H₂NiTi₂ (I4/mmm) was studied in DFT (r2SCAN), where its maximum atomic magnetic moment μ_max equals 0.41 Bohr magnetons, its magnetisation μ_0M equals 0.29 T, its magnitude of the spin polarisation P at the Fermi energy equals 24 % and its FM stabilisation energy against the most favourable competing order equals 9 meV per magnetic atom.